Computed values

MgGeO3, (110) film, about 8 Å thick, with Se for the outermost O; r2SCAN; CBM depth below vacuum 5.00 eV
Sc-Zr-Ru-Fe compound ScZrRuFe [F-43m]; r²SCAN+SOC (remark: doubtful); average DOS within approximately ±0.4 eV of the Fermi level 0.802 states/eV per atom
Rb2KNbO4 [I-42m], Ca substituting for K, 1 in 4; HSE06; calculated widest band gap in the vicinity of the Fermi level 4.123 eV; calculated energy gap between occupied and unoccupied states 0.000 eV
silver cadmium bismuth oxide Ag3Cd2BiO6 [C2/m], (010) surface, 15.2 Å thick layer; r2SCAN; CBM depth below vacuum 5.03 eV
Y-Rh-Zn compound Y3RhZn2 [P4/mmm]; TPSS; average DOS within approximately ±0.4 eV of the Fermi level 0.725 states/eV per atom
SnGe4Si(010) surface [Cm], 6.1-Å-thick slab passivated with hydrogen; HSE12s; CBM depth below vacuum 2.96 eV
Si13C [Imm2], V(Si)⁰ (site 1 of 7), 28-atom supercell; HSE06; calculated energy gap between occupied and unoccupied states 0.000 eV
lithium zinc nitride Li4ZnN2 [R-3m], O(i)⁰, 28 atoms per supercell, pure elements as reference; r2SCAN; formation energy -0.75 eV
orthorhombic BeSiN2(010) surface, 14.4 Å thick layer; rSCAN; CBM depth below vacuum 2.74 eV
cubic YSn3(111) surface, 5.4 Å thick layer; r2SCAN; calculated band gap 0.00 eV
Ti5CrC2N4 [P1], V(Ti)⁰ (site 1 of 5), 24 atoms per supercell, pure elements as reference; r2SCAN; formation energy 5.23 eV
Ti-Ru-Al compound TiRu6Al5 [Cmmm]; PBEsol; calculated band gap 0.00 eV
strontium bismuth oxide SrBi2O4 [C2/m], K(Sr), 1 of 4 replaced; HSE06+D3(BJ); calculated widest band gap in the vicinity of the Fermi level 2.103 eV; calculated energy gap between occupied and unoccupied states 1.341 eV; net spin magnetisation per cell 1 μ_B; maximum atom-resolved spin moment 0.352 μ_B
Mg2Hg4MnZnTe8 [I-42m]; PBEsol; formation enthalpy -0.31 eV per atom
calcium sulfide Ca6S5 [C2/m], H(i)⁰, sulfur-rich, 33 atoms/cell; PBEsol+D3(BJ) (remark: doubtful: it includes the strain energy of another functional's geometry); formation energy -1.01 eV
cesium chromium vanadium chloride CsCrVCl6 [P312], (11-20) surface, 9.3 Å thick layer; PET-OMat-S (machine-learned potential); surface energy γ 0.20 J/m^2
lanthanum scandium rhodium phosphide La2ScRh4P3 [P-4m2], Sc(Rh)⁰ (site 1 of 3), 30 atoms per supercell, pure elements as reference; r²SCAN+D3(BJ); formation energy 0.00 eV
hafnium cobalt phosphide Hf2Co12P7 [P-6]; PBEsol; average DOS within approximately ±0.4 eV of the Fermi level 0.745 states/eV per atom; spin polarization near the Fermi level -14.79 %; maximum atom-resolved spin moment 0.625 μ_B
VSn2S4Se2 [C2/m], 2D slab, 1 ML; BEEF-vdW; average DOS within approximately ±0.2 eV of the Fermi level 0.380 states/eV per atom; spin polarization near the Fermi level 87.06 %; maximum atom-resolved spin moment 1.075 μ_B
Mo-Cr-Fe compound Mo2Cr3Fe [R-3m], vanadium-for-Mo substitution, 1 of 8 replaced; MACE-MPA-0 (machine-learned potential); energy of substitution -0.28 eV
ordered Ge0.6875Si0.3125 [Cm]; r2SCAN; unit-cell parameter a 6.845 angstrom; unit cell dimension b 3.953 angstrom; lattice parameter c 25.93 angstrom
ordered CaMg0.5Zn1.5 [P63/mmc], Zn(Ca)⁰, 36 atoms per supercell, pure elements as reference; HSE06 (remark: doubtful: it includes the strain energy of another functional's geometry); formation energy 0.64 eV
Au15AgIn4 [P4/mmm]; PBEsol; unit-cell parameter a 4.157 angstrom; lattice parameter c 20.49 angstrom
cesium beryllium bromide CsBeBr3 [C2/m], Se(Br) (5-fold site), 1 of 24 replaced; r2SCAN; energy of substitution 2.52 eV